When monoclinic ZrNb2VN4 in P2/m (ferromagnetic configuration) is calculated with PBEsol, the volume is 10.4 Å³/atom.
When orthorhombic Rh5Sn3 in Cmmm (-1.2% isotropic strain within the (001) plane) is calculated with PET-MAD-S 1.6 (machine-learned potential), the volume is 15.8 Å³/atom.